LDA predicts that Ir2RhS8 (space group P-1) (remark: doubtful: it includes the strain energy of another functional's geometry) has a ΔH_mix relative to Ir3S8 (R-3) and Rh3S8 (R-3) of 0.322 meV per atom.